Simulation summary

| Compound | Space group | System | Method | Remark | Result |
|---|---|---|---|---|---|
| non-crystalline In–Ga–Zn oxide with [In]:[Ga]:[Zn] = 2:1:2 | - | O atom (neighbours Ga at 1.86 Å (which has 5 O), In at 2.13 Å (5 O), In at 2.17 Å (6 O)), defect-free, quenched sample 5, 1 eV broadening, energy scale calibrated to ZnO's measured peak | r2SCAN with a full core hole | such values missed their lab check; a learned potential made the glass | E_onset (O K-edge, σ = 0.25 Mb) 531.40 eV; O K-edge XAS intensity-weighted average energy (IWAE, 528–548 eV) 538.40 eV; oxygen K-edge absorption peak energy (1st of 2 peaks) 533.0 eV; energy of the 2nd of 2 maxima in the oxygen K-edge X-ray absorption spectrum 538.4 eV |
| single Co adatom on Cu(100) with Ta in a quarter of its top layer | - | - | r2SCAN+rVV10 | not checked against measurements; a lower route may have been missed; the adatom is metastable, as it's lower once it enters or rearranges the surface; it may sink or react before it hops; the adatom is partly embedded, or the surface buckles under it; the added element's arrangement is assumed | activation energy for adatom hopping along the easiest direction 0.621 eV |
| non-crystalline In–Ga–Zn oxide with [In]:[Ga]:[Zn] = 1:1:2 | - | O atom (neighbours Zn at 1.82 Å (which has 4 O), Zn at 1.91 Å (4 O), In at 2.14 Å (6 O)), defect-free, quenched sample 8, 1 eV broadening, energy scale calibrated to ZnO's measured peak | LAK with a full core hole on r2SCAN geometries | such values missed their lab check; a learned potential made the glass | O K-edge XANES peak energy (peak 5 of 6) 544.5 eV; O K-edge XANES peak energy (peak 6 of 6) 547.2 eV |
| pristine (010) surface of β-Ga2O3 | - | ordered monolayer of the alcohol C4H10O (R-OH → RO* + H*, R = butyl, H* on a surface anion) | r2SCAN+rVV10 on rev-vdW-DF2 geometries | this kind of calculation missed its lab check; at one density or more, includes a rearrangement of the surface | grafting density σ with minimum energy per molecule (σ = 1.46, 2.91 or 4.37) 1.46 molecules/nm² |
| monoclinic zirconium oxide | - | Ge replacing Zr next to Ta replacing Zr, charge 0, spin 1/2, about C1 symmetry, nucleus: O with 1 Ge at 1.84 Å and 2 Zr at 2.12 to 2.16 Å, 1.84 Å from the atom with the most spin | PBEsol on HSE06 geometries | this charge is never the stable one | isotropic hyperfine parameter a for ¹⁷O -60.3 MHz; ¹⁷O anisotropic hfi parameter (A∥ − a)/2 -12.3 MHz; quadrupolar coupling constant χ of oxygen-17 -4.40 MHz; N↑ − N↓ in the atom's Voronoi cell 0.080 electrons |
| rearranged form of amorphous Si3N4 with NH2 and NH, then modified (added HCl: 3.4 per nm²) | - | recoil ejection of SiCl(NH2) from the surface, kick along the outward normal to the group SiCl(NH2) as a whole, which has 2 Si-N bonds to the surface and whose Si lies 1.89 Å below the highest atom, 1.16 nm² cell at 0 K | r2SCAN+rVV10 on r2SCAN geometries | not checked against measurements; a learned potential made the glass | unrelaxed removal energy of neutral SiCl(NH2) (all atoms fixed) 8.52 eV |
| ferroelectric orthorhombic (Pca2_1) Hf0.5Zr0.5O2 with 3.12% uncompensated oxygen vacancies (per O site) | - | (111) film at 0% biaxial strain, one quasi-random Hf16Zr16O62 cell, uniform polarization reversal through the tetragonal structure | r2SCAN+rVV10 | not checked against measurements | ferroelectric switching energy barrier 65.6 meV per formula unit; ΔE between final and initial polarization states, E_final − E_initial, with dopants kept on their original sites 0.8 meV per formula unit; ferroelectric polarization Ps along c, half of the total reversal 2P_s 55.9 μC cm⁻²; Ps (⊥ film plane) 32.7 μC cm⁻² |
| cubic boron nitride (BN) | F-43m | primary knock-on nitrogen atom, bonded to 4 B, 184-atom cell at 0 K, kicked along [0.17 -1 0.01], 48° from pointing at a bonded neighbour, on a line that passes 0.6 Å from the N atom 3.6 Å ahead, one trajectory after a recoil of 29.7 eV | PBEsol on r2SCAN geometries | not checked against measurements | total formation energy of the relaxed residual defects 14.82 eV |
| Ir(100) surface carrying 0.9 adsorbed fluorine atoms per nm², with no termination before adsorption | - | 1.18 nm² cell | r2SCAN+rVV10 | - | no. of broken back bonds (whole cell) 0 |
| diamond-cubic Ge | Fd-3m | Bi on Ge's site next to S on Ge's site, at the measured lattice, charge 0, spin 1/2, about Cs symmetry, nucleus: Ge with 4 Ge at 2.45 Å, 4.0 Å from the atom with the most spin, mean of 2 alike | PBEsol on HSE06 geometries | this charge is never the stable one; sensitive to the k-mesh | N↑ − N↓ in the atom's Voronoi cell 0.037 electrons |
| reaction MoH(Cp)* → MoH* + (Cp)* on Si-terminated Mo5Si3(110) | - | - | rev-vdW-DF2 | this method missed its lab check; the saddle has no imaginary mode on a rigid slab | Ea from the adsorbed reactant 2.75 eV |
| perovskite SrHfO3 with 1 Zn and 2 Nb both substituting for Hf per 8 formula units | - | lowest arrangement found, stress-free, space group P-1, pseudocubic axes a ≤ b ≤ c | DFT-PBEsol | not checked against measurements | lattice constant a 4.030 Å; cell parameter along the b axis 4.044 Å; unit cell parameter c 4.052 Å; volume per f.u. 66.04 Å3; mean metal–anion–metal bridging angle between octahedra 158.0 °; maximum absolute deviation of the lattice angles α, β, γ from 90° 0.3 ° |
| monoclinic hafnium dioxide | P21/c | C replacing O next to Zr replacing Hf, charge -1, spin 1/2, on the O site with 4 Hf at a mean 2.20 Å, about C1 symmetry, nucleus: Zr with 6 O at 2.06 to 2.30 Å and 1 C at 2.18 Å, part of the defect, 2.18 Å from the atom with the most spin | DFT-HSE06 | this charge is never the stable one; the isotropic part is numerically unsure by about 3 MHz; the isotropic part lacks core polarization | isotropic component of the ⁹¹Zr hyperfine tensor -44.3 MHz |
| α-cristobalite SiO2(101) with 4.9 single silanols per nm² | - | Cl atom (bonded to In; accepting 2 H bonds from O) of intact adsorbed InMe2Cl, coverage 0.61 per nm² | PBEsol ΔSCF on r2SCAN+rVV10 geometries | not checked against measurements | core-level Cl 2p3/2 binding-energy shift (relative to Cl bonded to In in gaseous InMe2Cl) -0.21 eV |
| GaN (P63mc) with Pb on 2.78% of the Ga sites (1.2×10²¹ cm⁻³) | - | periodic array of neutral dopants, at the undoped r2SCAN lattice, no spin-orbit coupling | TASK on r2SCAN geometries | not checked against measurements; one dopant per cell can't show mixed charge states | number of mobile carriers per dopant in the bands of the host 0.00 |
| α-aluminum trifluoride | - | Er replacing Al, with the pure elements as reservoirs | r2SCAN with HSE06 band edges | not converged with the cell's size; the guest's 4f shell is frozen; not checked against measurements | formation energy (EF = Eg/2) -0.72 eV; favored charge state for the Fermi level at the gap center 0.00 e |
| unsupported 8-cation-layer (011) slab cleaved from ferroelectric o-Hf0.5Zr0.5O2 (Pca21) | - | polar axis c, Hf and Zr in alternate planes, with 1 × (NH2⁻ added on the positive face and H⁺ added on the negative face) per 37 Å² cell | one-shot HSE06 on r2SCAN+rVV10 orbitals and geometries | not checked against measurements; the bare film is only metastable | NH3 adsorption energy per pair of charges placed on the faces, relative to the clean slab (negative if exothermic) -1.963 eV |
| Au(111) surface carrying 13.7 adsorbed fluorine atoms per nm², with no termination before adsorption | - | reaction 1/2 F2(g) → F(surface), 0.87 nm² cell | RPBE//r2SCAN+rVV10 | r2SCAN+rVV10 missed its lab check; a rebuilt layer, which a real surface needn't reach | integral reaction energy at this coverage, averaged from zero coverage -1.30 eV; interval-averaged reaction energy (coverage from 10.3/nm² to the current coverage) -1.24 eV |
| gallium(III) nitride (GaN) | - | Ca replacing Ga next to In replacing Ga, charge 0, spin 1/2, about C1 symmetry, nucleus: In with 4 N at 2.07 to 2.12 Å, part of the defect, 4.89 Å from the atom with the most spin | DFT-HSE06 | - | indium-115 quadrupole coupling constant eQV_zz/h -93.5 MHz; EFG asymmetry (Vxx − Vyy)/Vzz 0.37; N↑ − N↓ in the atom's Voronoi cell 0.000 electrons |
| the reaction CH2C(CH2)NC(CH2)N* → CH2C(CH2)N* + CH2CN* on Ni/Si-terminated NiSi(010) (axes b < a < c) | - | - | optB88-vdW//rev-vdW-DF2 | the same calculation in rev-vdW-DF2 missed its lab check; the surface itself rearranges; the barrier may be too low, as DFT didn't follow the whole path | Ea from the adsorbed reactant 0.70 eV |
| the aqueous cleavage of the Si-Si bond of SiH2(OH)-SiH3 (a cluster model of silicon) by OH⁻ with N(CH3)4⁺ | - | 3 further explicit waters, etchant at 1 mol/L, its parts already together, associative path | PBE0-D3(BJ)/SMD//B3LYP-D4 | this method missed its lab check | Gibbs energy change ΔG for forming the prereaction complex from the separated reactants at 25 °C -25.1 kJ/mol; free energy of the Si–O bond-forming transition state TS1 relative to the isolated reactants at 25 °C 33.6 kJ/mol; free energy of intermediate 1 (adduct) at 25 °C with respect to the separated reactants 3.8 kJ/mol; ΔG_TS2 (Si-Si breaking, T = 25 °C, relative to the free reactants) 19.4 kJ/mol; G(INT2) − G(separated reactants) at 25 °C (bond broken, new group on the center) -13.2 kJ/mol; TS3 free energy referenced to the free reactants (H transfer, 25 °C) -16.8 kJ/mol |
| single W adatom on Al(111) with Mn in a quarter of its top layer | - | - | r2SCAN+rVV10 | this method missed its lab check on metal adatoms; the adatom is metastable, as it's lower once it enters or rearranges the surface; the adatom is partly embedded, or the surface buckles under it; the added element's arrangement is assumed | adsorption energy relative to the free atom (negative = bound) -5.126 eV |
| a bilayer of GaSe-type Ga2SSe (Se-Ga-Ga-S from the bottom) on PtSe2 midway between AbC AbbA and AbC BccB stacking | - | sites lettered from the bottom, anions in capitals, strained to a common lattice | r2SCAN+rVV10 | not checked against measurements | energy relative to AbC AbbA stacking 12.01 meV per unit cell; interlayer distance between facing atomic planes 3.341 Å; dipole potential step (upper vacuum relative to lower vacuum) -86.6 mV |
| (110) face of bare molybdenum | - | ordered monolayer of the phosphonic acid C11H26NO3P (R-PO(OH)2 → RPO3H* + ½ H2, R = 11-aminoundecyl), 4.09 molecules per nm², 2 per cell | r2SCAN+rVV10 on rev-vdW-DF2 geometries | not checked against measurements | average reaction energy per adsorbate (uncoated surface and gas as reference, negative = favourable) -3.89 eV; bare-surface work function Φ0 4.77 eV |
| P21/c Hf0.5Zr0.5O2 with 6.25% of the cations replaced by Y and 6.25% by Ta | - | clamped to the polar phase's (001) plane at +2% biaxial strain, in its own lowest orientation, one quasi-random Hf14Zr14Y2Ta2O64 cell | DFT (LDA) | not checked against measurements | energy difference from the polar Pca2_1 film, E − E_film(Pca2_1) -70.1 meV per formula unit |
| Fe on Ga's site with added H near the interface of Al2O3 on GaN(0001) | - | 3.4 Å into the GaN from interface 1, the Ga face, (0001), of GaN against Al2O3 | DFT-HSE06 | one site in one model; not checked against measurements | passivation energy ΔE_pass w.r.t. molecular H2 at EF − E_VBM = Eg/2 in GaN (< 0 if exothermic) 0.42 eV |
| hexagonal vanadium disilicide (VSi2) | P6222 | interstitial N, most stable site, N next to 2 Si and 3 V, N taken from N2 gas | RPBE on rescaled r2SCAN geometries | not checked against measurements | solution energy without ZPE correction 2.11 eV; energy of dissolution (r2SCAN ZPVE included) 2.15 eV |
| Al(CH3)2Cl* dissociation to Al(CH3)2* + Cl* on the Al/Ni termination of NiAl(110), EtCp-precovered at 3.0 nm⁻² | - | 1.64 nm² cell | harmonic transition-state theory on rev-vdW-DF2 | this method missed its lab check on clean surfaces' barriers; it may split as it lands; getting through the layer probably has a higher barrier; may be too fast, as any rise to the separated fragments isn't counted | log10 k_fwd (s⁻¹) at 200 °C -0.9; log10 k_fwd (s⁻¹) at 300 °C 1.2; log10 k_fwd (s⁻¹) at 400 °C 2.8 |
| reaction HI* → H* + I* on Ru(0001) precovered with 2.5 acac per nm² | - | 1.59 nm² cell, acac: acetylacetonate | harmonic transition-state theory on rev-vdW-DF2 | this method missed its lab check on clean surfaces' barriers; an adsorbed state may be short-lived; only a state on top of the layer, and a chemisorbed one may have been missed; the layer rearranges into a higher form than its reference, and a lower one may exist; a lower path, on which other bonds change too, may exist; the saddle is mainly another motion than the bond's breaking | log10 k_fwd (s⁻¹) at 200 °C 7.9; log10 k_fwd (s⁻¹) at 300 °C 8.7; log10 k_fwd (s⁻¹) at 400 °C 9.3 |
| amorphous Ga-Zn mixed oxide with a molar Ga-to-Zn ratio of 5:1 | - | O atom (of those within 4 Å) whose 1s level changes most at an O vacancy (charge +2) | LAK with a full core hole on r2SCAN geometries | such values missed their lab check; a learned potential made the glass; some sites include a lasting rearrangement of the glass | O K-edge XANES onset energy shift with respect to the same atom in the defect-free host, averaged over the 6 sites where the absorber is bonded to 2 Ga and 1 Zn -0.14 eV; per-atom defect-induced shift of the O K-edge onset, averaged over the 20 O sites coordinated by 3 Ga 0.15 eV; O K-edge XANES onset energy shift with respect to the same atom in the defect-free host, averaged over the 5 sites where the absorber is bonded to 3 Ga and 1 Zn 0.02 eV; shift in the centre of gravity of the O K-edge absorption with respect to the same atom in the absence of the defect, mean across 35 sites -0.13 eV; O K-edge absorption centroid shift relative to the same atom without the defect, minimum over 35 sites -0.80 eV; shift in the center of gravity of the O K-edge absorption spectrum relative to the same atom in the defect-free structure, highest value among 35 sites 0.68 eV |
| Co-for-Ti substitution at the (101) twin interface in TiSi2 with the C54 structure | - | one solute atom per 0.80 nm², with a the shortest axis and c the longest | RPBE | not checked against measurements | Rice-Wang change in cleavage work per impurity atom (negative when embrittling), impurity at its minimum-energy site on either cleaved surface -1.38 eV |
| gaseous SF6 | - | name: sulfur hexafluoride | binary-encounter-Bethe (BEB) theory on G0W0 levels//ωB97X-D3(BJ) | not checked against measurements | electron-impact TICS at 20 eV 0.656 Å²; electron-impact TICS at 30 eV 3.29 Å²; electron-impact TICS at 50 eV 6.60 Å²; electron-impact TICS at 70 eV 8.17 Å²; electron-impact TICS at 100 eV 9.02 Å²; electron-impact TICS at 200 eV 8.57 Å² |